First-principles data

| Compound | Symmetry | System | Functional | Remark | Result |
|---|---|---|---|---|---|
| 2H-SiC | P63mc | (10-10) surface, 5.4 Å film, hydrogen-capped | r2SCAN meta-GGA | - | ionization potential 5.25 eV |
| TaW2Si6 | Fmmm | - | PET-OMat-S (machine-learned potential) | without LO-TO splitting | highest zone-center phonon frequency 405 cm⁻¹ |
| α-cobalt (0001) | - | 14.1 Å film | DFT-LDA | - | density of states within about 0.2 eV of the Fermi level 0.949 states/eV per atom; spin polarisation near the Fermi level -62.72 %; largest spin moment on one atom 1.655 μB |
| zirconium trichloride | P6_3/mcm | - | PBE+D3(BJ) | doubtful | density of states within about 0.4 eV of the Fermi level 0.274 states/eV per atom |